DFT results

Task: estimate the DFT (r2SCAN) result for IrPtZnAl (space group P4mm).
Answer: nearest neighbours (Ir–Al) 2.57 Å, nearest neighbours (Ir–Zn) 2.63 Å and nearest neighbours (Pt–Al) 2.63 Å

Task: estimate the r²SCAN+rVV10 result for LaSnTe (space group I4/mmm).
Answer: states at the Fermi level 0.60 per eV per atom

Task: estimate the DFT (r2SCAN) result for TiRu₃Ga₂ (space group P4/mmm).
Answer: unscreened plasma energy of free electrons 5.68 eV, least unscreened plasma energy over polarisations 5.07 eV, lowest plasmon 19.41 eV, sunlight absorbed by an opaque piece 46 %, daylight through a 10 nm film 22 % and width of hyperbolic range 0.00 eV

Task: estimate the DFT (r2SCAN) result for YIrCu (space group Imma).
Answer: states at the Fermi level per eV per atom of its element (Y 4d) 0.46, states at the Fermi level per eV per atom of its element (Ir 5d) 0.43 and states at the Fermi level per eV per atom of its element (Cu 3d) 0.12

Task: estimate the DFT (r2SCAN) result for RbAg₂VO₄ (space group I-42m).
Answer: electron density of states mass 1.1 m_e, effective density of conduction states at 300 K 2.7e+19 per cm³, distance to the next conduction band 0.78 eV, hole mass 1.3 m_e, hole density of states mass 1.4 m_e and effective density of valence states at 300 K 4.1e+19 per cm³

Task: estimate the r²SCAN+rVV10 shifted to the HSE06 gap result for BiAsO₃ (space group P2₁/m).
Answer: onset of direct absorption at 1 per μm 3.82 eV, theoretical onset above band gap 1.25 eV, onset of direct absorption at 10 per μm 4.13 eV, direct absorption at 589 nm 0.00 per μm and efficiency of an ideal solar cell 0.5 μm thick by direct absorption 0.2 %

Q: What does DFT (r2SCAN) give for Ti₄Co₃Rh (space group R-3m)?
A: The permittivity at 633 nm (ε1) is 12 and the permittivity at 633 nm (ε2) is 19.

Task: estimate the r²SCAN+rVV10 result for TbDyCl₃ (space group C2/m).
Answer: nearest neighbours (Tb–Cl) 2.70 Å and nearest neighbours (Dy–Cl) 2.73 Å

Task: estimate the DFT (r2SCAN) result for Y6SbP3S2 (space group C2/m).
Answer: states at the Fermi level 0.28 per eV per atom

Task: estimate the DFT (r2SCAN) result for TiW2Mn (space group P4/nmm).
Answer: bulk modulus 254 GPa

Task: estimate the r²SCAN+U shifted to the HSE06 gap result for LaMnCrO₆ (space group P-31c).
Answer: theoretical onset above band gap 0.19 eV, onset of direct absorption at 10 per μm 2.39 eV, direct absorption at 589 nm 0.00 per μm and efficiency of an ideal solar cell 0.5 μm thick by direct absorption 17.2 %

Task: estimate the DFT (r2SCAN) result for Y₁₆Mg₃Ir₄Al (space group R3m).
Answer: mean Bader charge (Y) 1.07 e, mean Bader charge (Mg) -0.63 e, mean Bader charge (Ir) -3.00 e and mean Bader charge (Al) -3.03 e

Q: What does DFT (r2SCAN) give for Mg2Ag9Al4 (space group P-3m1)?
A: The width of hyperbolic range is 0.00 eV and the mean interband ε2 from 800 to 2500 nm is 18.

Q: What does r²SCAN+rVV10 give for C₃H₁₁N₁₁O₃ (space group P-1)?
A: The electrons per atom (filled shells, N 2p) is 3.3 and the band centre from the valence band top (filled shells, N 2p) is -4.81 eV.

Q: What does r²SCAN+rVV10 give for Pd₂RhTe₆ (space group P-31m)?
A: The volume is 24.3 Å³ per atom.

Task: estimate the r²SCAN shifted to the HSE06 gap + spin-orbit coupling result for Rb4SrU3O12 (space group Im-3m).
Answer: refractive index at long wavelengths 1.96, electronic permittivity 3.83, refractive index at 589 nm 2.01, Abbe number 22, onset of direct absorption at 1 per μm 3.56 eV and theoretical onset above band gap 0.23 eV

Q: What does r²SCAN+rVV10 give for C₁₈H₂₄CuN₂O₁₆S₂ (space group P-1)?
A: The nearest neighbours (H–O) is 0.97 Å, the nearest neighbours (N–H) is 1.02 Å, the nearest neighbours (H–C) is 1.08 Å, the nearest neighbours (C–O) is 1.23 Å, the nearest neighbours (C–C) is 1.39 Å and the nearest neighbours (O–S) is 1.44 Å.

Task: estimate the r²SCAN+U result for Sr₃CrSbO₇ (space group I4mm).
Answer: largest spin moment within a sphere 2.36 μB

Task: estimate the DFT (r2SCAN) result for Na₃Mn₂US₆ (space group C2/m).
Answer: formation energy -1.44 eV per atom

Task: estimate the DFT (r2SCAN) result for Ta2NbMo2 (space group C2/m).
Answer: nearest neighbours (Nb–Mo) 2.73 Å and nearest neighbours (Ta–Mo) 2.75 Å

Q: What does DFT (r2SCAN) give for Y₂CuGe (space group P2₁/m)?
A: The quadrupole coupling size (Ge) is 3.17 MHz and the highest NQR line (Ge) is 0.527 MHz.

Q: What does DFT (r2SCAN) give for Ca₂Pd₃Sn₅ (space group Cmc2₁)?
A: The plasma frequency is 3.47 eV, the rms Fermi velocity is 5.88 ×10⁵ m/s, the resistivity times mean free path is 25.1 ×10⁻¹⁶ Ω m², the lowest plasma frequency is 2.15 eV, the highest plasma frequency is 4.60 eV and the resistivity times mean free path along best axis is 14.8 ×10⁻¹⁶ Ω m².

Task: estimate the DFT (r2SCAN) result for Mg₃NiIr₂In₃ (space group P-62m).
Answer: electrons per atom (filled shells, In 5p) 2.6 and band centre from the Fermi level (filled shells, In 5p) -3.48 eV

Q: What does r²SCAN+rVV10 shifted to the HSE06 gap give for C₁₈H₁₆N₂S₃ (space group C2/c)?
A: The onset of direct absorption at 1 per μm is 4.36 eV, the theoretical onset above band gap is 0.04 eV, the onset of direct absorption at 10 per μm is 4.70 eV, the direct absorption at 589 nm is 0.00 per μm and the efficiency of an ideal solar cell 0.5 μm thick by direct absorption is 0.0 %.

Q: What does r²SCAN+rVV10 give for RhSiTe₃ (space group R-3)?
A: The theoretical least direct gap with spin-orbit coupling is 0.81 eV.

Q: What does DFT (r2SCAN) give for KY2AgS4 (space group Cmcm)?
A: The formation energy is -1.85 eV per atom.

Task: estimate the r²SCAN + spin-orbit coupling result for Rb₂NaVS₄ (space group Fddd).
Answer: valence spin splitting 0.00 meV, valence spin splitting coefficient α 0.00 eV Å, conduction spin splitting 0.00 meV and conduction spin splitting coefficient α 0.00 eV Å

Task: estimate the DFT (r2SCAN) result for Sc3Hf2NbN6 (space group C2/m).
Answer: permittivity at 633 nm (ε1) -8.8 and permittivity at 633 nm (ε2) 4.6

Q: What does DFT (r2SCAN) give for PdPtAu (space group C2/m)?
A: The plasma frequency is 4.77 eV, the rms Fermi velocity is 3.97 ×10⁵ m/s, the resistivity times mean free path is 10.6 ×10⁻¹⁶ Ω m², the lowest plasma frequency is 3.84 eV, the highest plasma frequency is 5.33 eV and the resistivity times mean free path along best axis is 8.39 ×10⁻¹⁶ Ω m².

Q: What does DFT (r2SCAN) give for Ti4PtBi2 (space group I4/mcm)?
A: The formation energy is -0.48 eV per atom.

Task: estimate the DFT (r2SCAN) result for ZrNiCu₄ (space group F-43m).
Answer: elastic constant (C11) 256 GPa, elastic constant (C12) 120 GPa and elastic constant (C44) 62.2 GPa

Task: estimate the r²SCAN+rVV10 result for KCeUS₄ (space group Imma).
Answer: sizes of spin moments (with spin-orbit coupling, Ce) 0.93 μB, sizes of spin moments (with spin-orbit coupling, U) 1.81 μB and net spin moment (with spin-orbit coupling) 1.91 μB per formula unit